Calculated properties

crystal & space group & theory & incompressibility [GPa] \\
\hline
Li$_{3}$IrIn$_{4}$ & I4/mmm & r2SCAN+rVV10 & 71 \\
BaIn & Cmcm & r2SCAN+rVV10 & 23 \\
Y$_{6}$Ga$_{2}$N & Fm$\bar{3}$m & r²SCAN & 65 \\
ThWSi$_{2}$ & Pnma & r²SCAN & 155 \\
T2-phase Ta$_{5}$GeB$_{2}$ & - & r²SCAN & 249 \\
ZnPbBiSb & R3m & r2SCAN+rVV10 & 41 \\
La$_{2}$PdSe$_{3}$ & Pnma & r2SCAN+rVV10 & 75 \\
Mg$_{2}$Co$_{3}$AlS$_{8}$ & R$\bar{3}$m & r²SCAN & 100 \\
V$_{6}$GaC$_{4}$ & Cmcm & r²SCAN & 242 \\
H10B2N2 & Pc & r²SCAN & 14 \\
Zr$_{3}$O$_{2}$ & R$\bar{3}$c & r²SCAN & 189 \\
rhombohedral BiAlB$_{2}$O$_{6}$ & R$\bar{3}$, no. 148 & r²SCAN & 172 \\
CaCu$_{4}$As$_{2}$ & R$\bar{3}$m & r²SCAN & 90 \\
MgZn3O4 & Cm & r2SCAN+rVV10 & 147 \\
Ag$_{5}$Au$_{4}$Zn$_{2}$ & P2/m & r²SCAN & 110 \\
Zn$_{2}$VN$_{3}$ & Cmc2$_{1}$ & r²SCAN & 171 \\
Sc$_{3}$CoGa$_{5}$ & Amm2 & r²SCAN & 97 \\
NiAsO$_{3}$ & P1 & r2SCAN+U & 99 \\
Y$_{3}$Sn & Pm$\bar{3}$m & PBEsol & 57 \\
La$_{2}$Zn$_{5}$Sn & Cmcm & r²SCAN & 71 \\
V$_{3}$InN & Pm$\bar{3}$m & r²SCAN & 138 \\
TbTiO$_{3}$F & C2/m & r²SCAN & 93 \\
Cd4ZnSe5 & R3m & r²SCAN & 53 \\
HfNiGe & Pnma & r²SCAN & 172 \\